First-principles data

Fe₆₄Ni₂₁B₁₅ metallic glass (at.%)
functional: DFT-r2SCAN
remark: a learned potential made the glass
vibrational specific heat (harmonic, T = 500 K): 0.479 J g⁻¹ K⁻¹
vibrational specific heat (harmonic, T = 600 K): 0.486 J g⁻¹ K⁻¹

Ca₆₈Ti₂₀La₁₂ metallic glass (at.%)
functional: DFT-r2SCAN
remark: a learned potential made the glass; the alloy has partly unmixed; some cells are partly ordered
vibrational specific heat (harmonic, T = 100 K): 0.358 J g⁻¹ K⁻¹
vibrational specific heat (harmonic, T = 150 K): 0.410 J g⁻¹ K⁻¹
vibrational specific heat (harmonic, T = 200 K): 0.432 J g⁻¹ K⁻¹
vibrational specific heat (harmonic, T = 250 K): 0.444 J g⁻¹ K⁻¹
vibrational specific heat (harmonic, T = 300 K): 0.450 J g⁻¹ K⁻¹
vibrational specific heat (harmonic, T = 400 K): 0.457 J g⁻¹ K⁻¹